Simulation summary

Fe substituting for Hf (FeHf) in ordered Hf0.5Zr0.5O2 (space group Pc) (polar orthorhombic phase, alternating Hf/Zr (001) layers, charge state -1, S = 5/2, approximately C1 symmetry) was studied in DD-PBE0 on HSE06 geometries, where its integrated spin density summed over all Fe sites equals 4.28 electrons, its integrated spin density summed over all Hf sites equals 0.01 electrons, its integrated spin density summed over all O sites equals 0.69 electrons and its integrated spin density summed over all Zr sites equals 0.02 electrons.
Within HSE06 on r2SCAN geometries, an In atom (neighbours O at 2.13, 2.15, 2.15, 2.21 and 2.37 Å; nearest metal Ga at 3.00 Å; 5.47 Å from the defect) at an O vacancy holding one H (charge 0; as H on metal; the missing O was bonded to 2 Ga and 1 Zn; nearest metals Ga at 1.7 Å, Ga at 1.8 Å, Zn at 3.1 Å, Zn at 3.4 Å and In at 3.8 Å) in a-InGaZnO4 (low density, 5.24 g/cc) (remark: a learned potential made the glass; this form is never the stable one in HSE06) is found to have a spin-up minus spin-down s-electron count in the atomic PAW sphere of 0.001 electrons, a p-orbital spin population in the atom's PAW sphere of 0.000 electrons and a spin-up minus spin-down d occupation in the atom's PAW sphere of 0.000 electrons.
Within optB88-vdW//rev-vdW-DF2, Al(CH3)3 adsorbed on CH3-precovered Ru(0001) with 5.9 CH3 per nm² (cell cross-section 1.02 nm^2) (remark: the same calculation in rev-vdW-DF2 missed its lab check on clean surfaces; the layer rearranges into a higher form than its reference, and a lower one may exist; an adsorbed state may be short-lived) is found to have a coverage-induced change in adsorption energy from the clean surface (positive if weaker) of 0.48 eV.
Within CCSD(T)//PBE0-D3(BJ), the gas-phase reaction AlH2(NEtMe) → AlH + HNEtMe (remark: not checked against measurements) is found to have a reaction enthalpy at 298 K of 208.8 kJ mol⁻¹.
Within HISS, a near-interface C dangling bond with three Si back-bonds at SiO2 on both polar faces of 4H-SiC, in model 3 (interface 2 (SiO2 on the carbon face, (000-1), of 4H-SiC), 0.9 Å into the 4H-SiC) (remark: one site in one model; shallow levels aren't counted) is found to have a stable charge state in the p-type limit (E_F at the top of the 4H-SiC valence band) of 0.00 e and a stable defect charge in the n-type limit (E_F = E_CBM) of 4H-SiC of -1 e.
Within HISS + transition-state theory with a kT/h prefactor, a vacant O site near the interface of the HfO2/SiO2 stack on the (001) face of Si (1.6 Å into the amorphous HfO2 from interface 2, the first interface of SiO2 with HfO2, total charge +1, reaction: H in the O vacancy → the vacancy + H on a nearby anion) (remark: one path at one site in one model; not checked against measurements) is found to have a lg(k_f/s⁻¹), ZPE-corrected, at 125 °C of -25.7, a lg(k_f/s⁻¹), ZPE-corrected, at 400 °C of -9.7, a decadic logarithm of the ZPVE-corrected rate constant of the reverse reaction in s⁻¹ at 125 °C of 4.5 and a decadic logarithm of the ZPVE-corrected rate constant of the reverse reaction in s⁻¹ at 400 °C of 8.2.
Within DFT (PBEsol), V grown pseudomorphically on Nb(110) (remark: the same calculation in r2SCAN+rVV10 missed its lab check on wetting) is found to have a ΔE per atom for adding monolayer 1 from unstrained bulk metal (< 0 for wetting) of 0.40 eV, an incremental formation energy per atom of layer 2 vs. unstrained bulk metal of -0.03 eV, an incremental formation energy per atom of layer 3 vs. unstrained bulk metal of 0.11 eV, a Δγ for the first monolayer, bulk-metal reference of 0.84 J m⁻² and an overlayer-to-subsurface energy difference per atom, E_sub − E_surf, for the first ML capped by one substrate layer of -0.27 eV.
A Ga atom (bonded to 5 O; to 4 O without the defect; 3.20 Å from the defect) at an O vacancy (charge +2; the missing O was bonded to 1 In and 2 Ga; nearest metals Ga at 2.3 Å, In at 2.3 Å, Ga at 2.8 Å, Ga at 3.2 Å and Ga at 3.2 Å) in amorphous In-Ga-Zn oxide (In:Ga:Zn = 1:3:2) was studied in DFT (r2SCAN) (remark: not checked against measurements; a learned potential made the glass; without the cell's charged background, about 0.2 eV higher per unit of positive charge; with the core hole its sign may differ), where its initial-state chemical shift of the Ga 1s binding energy from its mean in the defect-free film equals 0.18 eV and its initial-state ΔBE(Ga 1s) vs. the same atom without the defect equals 0.18 eV.
Within DFT (r2SCAN), the 12 O atoms (those within 4 Å of the defect) at an O vacancy (charge 0; the missing O was bonded to 1 In and 2 Ga; nearest metals In at 1.4 Å, Ga at 2.0 Å, Ga at 2.5 Å, Zn at 3.5 Å and Ga at 3.5 Å) in amorphous In-Ga-Zn oxide (In:Ga:Zn = 2:3:1) (remark: not checked against measurements; a learned potential made the glass) is found to have an average initial-state O 1s core-level binding energy shift relative to the same atoms in the defect-free structure of 0.03 eV.
the ScCl3* + AlCl2* → AlCl3* + ScCl2* step on the (111) surface of Al3Sc with mixed Al/Sc termination was studied in optB88-vdW//rev-vdW-DF2 (remark: the same calculation in rev-vdW-DF2 missed its lab check; the barrier may be too low, as DFT didn't follow the whole path; the top lies below the separated reactants or products), where its activation energy relative to the separately adsorbed reactants equals 0.60 eV.
the loss of one H atom from adsorbed CH3CHCH2 to the Mo(321) surface, leaving CH3CHCH* and H* was studied in optB88-vdW//rev-vdW-DF2 (remark: the same calculation in rev-vdW-DF2 missed its lab check), where its activation barrier relative to the adsorbed reactant equals 0.75 eV and its apparent activation barrier, referenced to the gas-phase reactant equals -0.92 eV.
SiH(NMe2)3 adsorbed on bare CoSi2(111), ending in a Si-Co-Si trilayer (coverage 0.91 × 10¹⁴ cm⁻², molecular state) was studied in r2SCAN+rVV10 (remark: at best metastable, as a reacted form is lower in r2SCAN+rVV10), where its Bader charge on the adsorbate (net, positive for electron loss) equals -0.10 e and its work function change upon adsorption equals -2.48 eV.
gaseous Sc(OH)2 (name: dihydroxoscandium) was studied in ωB97M-V without VV10//ωB97X-D3(BJ) (remark: not checked against measurements), where its mean electronic polarisability at zero frequency equals 14.0 Å3.
Within ωB97X-D3(BJ), gaseous TiCl⁻ (triplet, anion of: titanium monochloride) is found to have a Hirshfeld charge on Ti of -0.56 e, a Hirshfeld charge on Cl of -0.43 e, an integrated spin density on the Ti atom (Hirshfeld partitioning) of 1.96 and an integrated spin density on the Cl atom (Hirshfeld partitioning) of 0.04.
near-interfacial V_O with a neighboring 2 O → 2 N substitution in the a-SiO2/a-InGaZnO4 stack (model 2) (depth in a-InGaZnO4 = 1.3 Å, relative to interface 2) was studied in DFT (r2SCAN) (remark: one site in one model; a lower structure may be missing; not checked against measurements), where its E_pass (N2 and O2 molecular references, < 0 if exothermic) at E_F = E_midgap of amorphous InGaZnO4 equals 8.13 eV.
Within DFT (PBEsol), randomly placed Si atoms on Ta sites in NTa (space group P-6m2) (concentration 24% on the tantalum sublattice, 11.8 per 100 sites overall) (remark: many defects may have changed form on relaxing) is found to have a typical d_NN(Si–Si) of 2.75 Å, a typical separation of Si from its nearest Ta neighbour of 2.62 Å, a typical separation of Si from its nearest N neighbour of 1.84 Å, a typical d_NN(Ta–Ta) of 2.86 Å, a typical separation of Ta from its nearest N neighbour of 2.13 Å and a typical d_NN(N–N) of 2.76 Å.